First-principles data

crystal  symmetry  method  bulk modulus [GPa]
CrCu3  Pm-3m, cubic  GGA-PBEsol  149